B2GP-PLYP-D3(BJ)//ωB97X-D3(BJ) run on dipolar dissociation (DD) channel e⁻ + GeHI2 → I⁻ + [GeHI]⁺ + e⁻ (gas phase) (remark: not checked against measurements) finished: Eth (thermochemical, 0 K) = 7.40 eV
RPBE on r²SCAN geometries run on substitutional Al on the Cu site in amorphous Cu50Zr50, mean over sites (remark: not checked against measurements; a learned potential made the glass; only 1 site gave a value; sites were chosen for an easy hop of the host's atom) finished: binding energy of the solute–V_Cu pair at neighbouring sites (positive = bound) = 0.01 eV
DFT (r2SCAN) run on a-InGaZnO4 (low density, 4.75 g/cc), In atom (neighbours O at 2.10, 2.10, 2.11, 2.19 and 2.20 Å; nearest metal In at 3.15 Å; 2.34 Å from the defect) at an O vacancy (charge +1; the missing O was bonded to 1 In, 2 Ga and 1 Zn; nearest metals Ga at 1.9 Å, Ga at 2.1 Å, In at 2.3 Å, Zn at 2.5 Å and Ga at 2.9 Å) (remark: not checked against measurements; a learned potential made the glass; this method's Ga and In couplings were 30 to 70% too small in two measured radicals; the isotropic part lacks core polarization; this form is never the stable one in HSE06) finished: A_iso(¹¹⁵In) = 192 MHz, ¹¹⁵In HFCC (smallest-magnitude principal component) = 187 MHz, principal ¹¹⁵In hyperfine coupling constant of intermediate magnitude = 188 MHz, strongest principal hyperfine coupling to the indium-115 nucleus = 200 MHz
transition-state theory on HSE06-D3(BJ)//r²SCAN+rVV10 run on H/Si(001)-(2×1), H-covered everywhere but the reaction site, reaction SiH2Cl2(g) → SiH2Cl* + Cl* (dissociative adsorption; SiH2Cl goes to the P atom and Cl to the Si atom) at the two atoms of one dimer (bare Si and bare P), 2.36 nm² cell (remark: r2SCAN+rVV10 missed its lab check on barriers; a barrierless path may exist; its electronic state is in doubt) finished: log₁₀ of the rate of crossing the barrier from the gas, per free site, in s⁻¹, at p = 1 Torr and T = 400 °C = -2.6, log₁₀ of the rate of crossing the barrier from the gas, per free site, in s⁻¹, at p = 1 Torr and T = 600 °C = -1.6, log₁₀ of the rate of crossing the barrier from the gas, per free site, in s⁻¹, at p = 1 Torr and T = 800 °C = -0.9, log₁₀ of the rate of crossing the barrier from the gas, per free site, in s⁻¹, at p = 1 Torr and T = 1000 °C = -0.4, log10 of the rate coefficient in s⁻¹ for crossing the barrier out of the adsorbed state at 400 °C = 4.9, log10 of the rate coefficient in s⁻¹ for crossing the barrier out of the adsorbed state at 600 °C = 6.6
RPBE run on hexagonal Si3N4 (space group P63/m, no. 176), β-Si3N4-type structure, in hydrostatic tension (remark: not checked against measurements) finished: theoretical isotropic tensile strength σth (first peak in true stress) = 37.8 GPa, mean linear strain ε_eng at σ_peak = 12.5 %
ωB97M-V//ωB97X-D3(BJ) run on gaseous RuHF, name: fluorohydridoruthenium (remark: a ground state's spin is unsure) finished: cation relaxation energy (E_relaxed − E_neutral geometry) = -1.13 eV, energy change of the anion on relaxation from the neutral geometry = -0.13 eV
binary-encounter-Bethe (BEB) theory on Hartree-Fock orbitals with an ωB97M-V threshold run on gaseous SiF(NH2), name: amidofluorosilicon (remark: not checked against measurements) finished: peak total electron-impact ionisation cross-section = 6.28 Å², electron energy E_max at peak ionization cross section = 80 eV
transition-state theory on ωB97M-V//PBE0-D3(BJ) run on gas-phase reaction AsH2(OEt) → AsH + EtOH (remark: not checked against measurements; the products need a change of spin) finished: log10[k∞(200 °C)/s⁻¹] = -10.0, log10[k∞(300 °C)/s⁻¹] = -5.9, log10[k∞(400 °C)/s⁻¹] = -2.9
PBE0-D3(BJ)//ωB97X-D3(BJ) run on gas-phase dissociation TiCpBr2 → TiBr2 + Cp (remark: not checked against measurements) finished: bond dissociation energy at 0 K = 3.98 eV
CCSD(T)//ωB97X-D3(BJ) run on the gas-phase dissociation InF → In + F (remark: not checked against measurements) finished: bond dissociation energy at 0 K = 5.37 eV
rev-vdW-DF2 on r²SCAN+rVV10 geometries run on one K atom on free-standing monolayer 1H-MoS2 with two S vacancies, one in each face and as close as they can be (remark: the same calculation in r2SCAN+rVV10 missed its lab check) finished: binding strength at the deepest site, measured from the isolated atom (positive if bound) = 2.60 eV, energy at the top of the pass-through barrier, relative to the atom far from the sheet = 4.99 eV, ΔE at the most stable site, relative to an adatom on the defect-free sheet = -0.98 eV, ETS for penetration vs. adatom on the pristine sheet = 6.60 eV
DLPNO-CCSD(T)/CBS//B3LYP-D4 plus ωB97M-V/SMD solvation with no outer waters run on aqueous equilibrium [B(OH)4]⁻ + C4H6O6 ⇌ [B(C4H4O6)(OH)2]⁻ + 2 H2O, ligand, in any protonation state: L-tartrate (remark: not checked against measurements, and ωB97M-V/SMD's mean absolute error on binding constants is 8.1 log units) finished: logarithm of the equilibrium constant (log_10 K) at 25 °C = 11.4
r²SCAN+rVV10 run on polar orthorhombic (Pca21) Hf0.5Zr0.5O2 with Ga on 12.5% of the cation sites and compensating vacancies on 3.12% of the O sites, (111) film at 0% biaxial strain, one quasi-random Hf14Zr14Ga4O62 cell finished: crystallographic density = 7.854 g/cm^3, effective IR-active phonon frequency = 291 cm^-1
optB88-vdW//rev-vdW-DF2 run on AlCl2* dissociation to AlCl* + Cl* on the NiAl(110) surface exposing both Al and Ni (remark: the same calculation in rev-vdW-DF2 missed its lab check; the saddle has no imaginary mode on a rigid slab) finished: transition-state energy relative to the adsorbed reactant = 0.48 eV
r²SCAN+rVV10 run on P21/c monoclinic phase of Hf0.5Zr0.5O2 with La dopants on 6.25% of cation sites and Ta co-dopants on 6.25%, clamped to the polar phase's (001) plane at -2% biaxial strain, in its own lowest orientation, one quasi-random Hf14Zr14La2Ta2O64 cell (remark: not checked against measurements) finished: shortest pseudocubic lattice parameter = 4.977 angstrom, second-longest pseudocubic lattice parameter = 5.167 angstrom, largest of the three pseudocubic cell lengths = 5.415 angstrom
r²SCAN+rVV10 run on isolated K atom on a suspended pristine 1T-SnS2 monolayer (remark: this method missed its lab check; may not be converged) finished: energy at the top of the pass-through barrier, relative to the atom far from the sheet = 2.47 eV, energy change on moving one K atom from the bulk to the transition state for crossing the sheet = 3.39 eV
RPBE//r²SCAN+rVV10 run on Si(110) (rest of the surface covered with H), reaction Si3H8(g) → Si3H7* + H* (dissociative adsorption) at two bonded surface atoms (bare Si and bare Si), 1.25 nm² cell (remark: r2SCAN+rVV10 missed its lab check on barriers) finished: intrinsic activation energy (adsorbed state to transition state) = 0.36 eV, E(TS) − E(separated reactants) = 0.60 eV, energy barrier in the reverse direction = 2.07 eV, overall ΔE‡ (greatest rise from any state to any that follows it) = 0.60 eV
LAK on r²SCAN geometries run on a-Ga2O3, Ga atom (neighbours O at 1.87, 1.87, 1.89 and 2.02 Å; nearest metal Ga at 2.77 Å; 1.95 Å from the defect) at an O vacancy holding one H (charge 0; as H on metal; the missing O was bonded to 4 Ga; nearest metals Ga at 1.6 Å, Ga at 2.0 Å, Ga at 2.2 Å, Ga at 2.2 Å and Ga at 3.3 Å) (remark: a learned potential made the glass; it may ionize in a larger cell; this form is never the stable one in HSE06) finished: atomic s spin population ρs in the PAW sphere = 0.044 electrons, p-orbital spin population in the atom's PAW sphere = 0.044 electrons, d-orbital spin population in the atom's PAW sphere = 0.014 electrons
hybrid DFT (HSE06) run on zinc-blende SiGe (space group F-43m), interstitial Ta, an ordered alloy, in the lowest form on its migration path (remark: not checked against measurements) finished: Ω_rel at q = 0 = 9.0 Å3
PBEsol (partly with r²SCAN force constants) + T-matrix and Boltzmann transport run on 4H-SiC, gallium incorporated on the silicon sublattice, 4H polytype, hexagonal (h) Si site, charge -1, no free-carrier scattering, 1e20 defects/cm³ (remark: the same calculation in r2SCAN missed its lab check on dopants that give free carriers; the defect's scattering is probably a little low; from a small supercell, whose images affect the defect strongly) finished: average phonon-defect relaxation rate 1/τ at 2 THz, force-constant change only = 0.010 ns⁻¹, average phonon-defect relaxation rate 1/τ at 3 THz, force-constant change only = 0.056 ns⁻¹, average phonon-defect relaxation rate 1/τ at 4 THz, force-constant change only = 0.22 ns⁻¹, average phonon-defect relaxation rate 1/τ at 6 THz, force-constant change only = 2.8 ns⁻¹, average phonon-defect relaxation rate 1/τ at 8 THz, force-constant change only = 29 ns⁻¹, average phonon-defect relaxation rate 1/τ at 12 THz, force-constant change only = 27 ns⁻¹
scalar-relativistic CCSD(T) run on isolated system of one neutral argon atom and one neutral palladium atom, lowest electronic state found, relative to the separate atoms (remark: not checked against measurements) finished: interaction potential at an internuclear distance of 2.2 Å = 0.151 eV, interaction potential at an internuclear distance of 2.4 Å = -0.061 eV
optB88-vdW//rev-vdW-DF2 run on reaction 2 Al(CH3CH(CH2)CH3)3(g) + 1/2 [RhCl(PF3)2]2(g) → RhAl(s) + Al(CH3CH(CH2)CH3)2Cl(g) + 4 CH3C(CH2)CH3(g) + 2 PF3(g) + 2 H2(g) (remark: this method missed its lab check, putting depositions too far uphill) finished: electronic contribution to the reaction energy = 0.67 eV, Gibbs free energy change at 200 °C for gaseous reactants and products each at 1 bar = -4.76 eV, Gibbs free energy change at 300 °C for gaseous reactants and products each at 1 bar = -5.74 eV, Gibbs free energy change at 400 °C for gaseous reactants and products each at 1 bar = -6.72 eV
DFT (r2SCAN) run on fluorinated monoclinic HfO2(001), with 7.6 bridging F per nm², recoil ejection of O from the surface, kick along the outward normal to the O atom, which has 3 O-Hf bonds to the surface and lies 1.71 Å below the highest atom, 1.06 nm² cell at 0 K (remark: on a coarse k-mesh that may miss the band edges) finished: computed initial band gap of the slab (before the kick) = 4.82 eV
DFT-PBEsol run on cubic Co (space group Fm-3m, no. 225), self-supporting film (orientation (110), thickness 0.49 nm), 4 atomic layers finished: maximum magnetic moment per atomic site = 1.81 Bohr magnetons, min. on-site moment μ_min (negative if antiparallel to μ_max) = 1.60 Bohr magnetons, net magnetic moment per 4-atom cell (sum of atomic moments) = 6.82 Bohr magnetons
B3LYP-D4/C-PCM run on first intermediate in the aqueous cleavage of the Si-H bond of Si(GeH3)2(OH)-H (a cluster model of SiGe) by OH⁻, 3 further explicit waters, etchant at 1 mol/L, associative path; at this point: adduct finished: Si–H(leaving group) distance = 1.498 angstrom
DFT-PBEsol run on fcc Ag bicrystal with substitutional Ga at its Σ5 (310)[001] symmetric tilt boundary, one Ga atom per 0.27 nm² of boundary, pulled along its normal at 0 K with the lateral lattice held, 40-site bicrystal 4.1 Å across at its narrowest with boundaries 13 Å apart, strain counted from the clean bicrystal's length, tension positive finished: normal stress σn (ε = 0%) = 1.1 GPa, normal stress σn (ε = 3%) = 4.5 GPa, normal stress σn (ε = 6%) = 7.2 GPa, normal stress σn (ε = 9%) = 9.3 GPa, normal stress σn (ε = 12%) = 10.9 GPa, normal stress σn (ε = 13.5%) = 11.4 GPa
DFT-PBEsol run on P21/c monoclinic phase of HfO2 with Sc dopants on 12.5% of cation sites and Nb co-dopants on 12.5%, stress-free, one quasi-random Hf24Sc4Nb4O64 cell finished: mean static dielectric constant at fixed strain = 20.1, lowest principal static dielectric constant at constant strain = 16.2, intermediate principal static dielectric constant at constant strain = 20.8, highest principal static k value at fixed strain = 23.1
r²SCAN+rVV10//rev-vdW-DF2 run on AlClF2 adsorbed on the Al-terminated RuAl(100) surface (remark: the same calculation in rev-vdW-DF2 missed its lab check) finished: adsorption energy E_ads (negative = bound) = -3.07 eV, formation energy w.r.t. Al(s) + HCl(g) + HF(g) + H2(g) = -6.65 eV
r²SCAN + T-matrix and Boltzmann transport run on periclase (MgO), platinum incorporated on the magnesium sublattice, charge +2, no free-carrier scattering, 1e20 defects/cm³, 300 K, relaxation-time approximation (remark: this method missed its lab check on dopants that give free carriers; the defect's scattering is probably a little low) finished: phonon frequency f_50 at 50% of the accumulated κph = 7.0 THz, mean free path below which phonons carry 50% of the heat = 20 nm
PBE0-D3(BJ)/SMD//B3LYP-D4 run on aqueous cleavage of the Si-O bond of SiF-O at a corner of the cage Si4O6, whose other corners bear H (a cluster model of SiO2) by F⁻, 3 further explicit waters, etchant at 1 mol/L, associative path (remark: this method missed its lab check) finished: reactant-complex free energy at 25 °C, referenced to the free reactants = 40.2 kJ/mol, G_rel of the intermediate (adduct, 25 °C, separated reactants as reference) = -12.7 kJ/mol, Gibbs free energy change ΔG on going from the separated reactants to the second TS (Si–O scission) at 25 °C = 2.3 kJ/mol, free energy of the product complex with respect to the isolated reactants at 25 °C = -76.8 kJ/mol
r²SCAN+rVV10//rev-vdW-DF2 run on the reaction HCN* → CH* + N* on Al/Sc-terminated Al3Sc(111) (remark: the same calculation in rev-vdW-DF2 missed its lab check) finished: transition-state energy relative to the adsorbed reactant = 0.62 eV, transition-state energy referenced to the vapor-phase reactant = -1.32 eV
PBE0-D3(BJ) run on gaseous SiCl3(OSiMe3) finished: magnitude of the dipole moment = 2.56 D, highest occupied molecular orbital (HOMO) energy = -8.59 eV, computed E_gap (HOMO-LUMO) = 8.14 eV, vibrational zero-point energy = 320.0 kJ/mol, standard-state entropy at 298 K = 503 J/(mol K), harmonic vibrational frequency of the most intense IR band = 1110 cm^-1